* HfZr4Zn3 (P4/mmm): PBEsol unit cell dimension a 3.153 Å, unit cell dimension c 15.24 Å